First-principles data

According to HISS, Ni₂Cu in I4₁/amd has a density of states within about 0.4 eV of the Fermi level of 0.238 states/eV per atom, a spin polarisation near the Fermi level of -15.24 % and a largest spin moment on one atom of 0.949 μB.
At the r2SCAN+SOC level, HfTa₄Nb₂C₇ in P-1 shows a density of states within about 0.4 eV of the Fermi level of 0.287 states/eV per atom.
According to HSEsol, ordered PtSSe₀.₇₅Te₀.₂₅ in P3m1 has a density of states within about 0.4 eV of the Fermi level of 0.069 states/eV per atom.
At the DFT (LDA) level, Ag on the Pd site (11-fold site) in Pd₇SnGe₂ in Fmmm (site fraction 1/21) shows a density of states within about 0.4 eV of the Fermi level of 0.355 states/eV per atom.
According to HISS, MgYPd₅P₂ in P4/mmm has a density of states within about 0.4 eV of the Fermi level of 0.163 states/eV per atom.
At the mBEEF level, Hf₃Zr₃CoAl₂ in P-62m shows a density of states within about 0.4 eV of the Fermi level of 0.931 states/eV per atom.
At the r2SCAN+SOC level, YZr₂Zn in P4mm shows a density of states within about 0.4 eV of the Fermi level of 1.014 states/eV per atom.
At the SOGGA level, Bi on the Ru site in B2 VRu in Pm-3m (site fraction 1/16) shows a density of states within about 0.4 eV of the Fermi level of 1.439 states/eV per atom.
At the mBEEF level, Ba₂Mg₃AlGe₄ in P-4m2 shows a density of states within about 0.4 eV of the Fermi level of 0.163 states/eV per atom.
At the HSE12s level, MoPt4 in C2/m shows a density of states within about 0.4 eV of the Fermi level of 0.668 states/eV per atom.
According to hybrid DFT (HSE06), Pd substituting for Ru (next to 3 Ga, 5 Nb and 6 Ru) in Nb3Ru4Ga in R-3m (25% Pd) has a density of states within about 0.4 eV of the Fermi level of 0.473 states/eV per atom.
At the r2SCAN+rVV10 level, Co on the Ni site in nickel monosilicide in Pmmn (site fraction 1/16) shows a density of states within about 0.4 eV of the Fermi level of 0.234 states/eV per atom.
According to optB88-vdW, CaPd3Bi in Imma has a density of states within about 0.4 eV of the Fermi level of 0.493 states/eV per atom.
According to DFT (PBEsol), Y₃Ge₄ in Cmcm has a density of states within about 0.4 eV of the Fermi level of 0.344 states/eV per atom.
According to DFT (PBEsol), Nb on the Hf site in HfCrPt₆ in P4/mmm (site fraction 1/4) has a density of states within about 0.4 eV of the Fermi level of 0.842 states/eV per atom, a spin polarisation near the Fermi level of 55.28 %, a net spin moment of the cell of 12.14 μB and a largest spin moment on one atom of 3.067 μB.
According to MS-PBEl, Ba₂Mg₄AgAuSi₂ in Amm2 has a density of states within about 0.4 eV of the Fermi level of 0.417 states/eV per atom and an energy of mixing from BaMg2AuSi and BaMg2AgSi in the I4mm structure of -0.159 meV/atom.